SevenNet-l3i5 (machine-learned potential) gives ScBi2O4F (space group C2/m) an energy of formation of -2.12 eV per atom.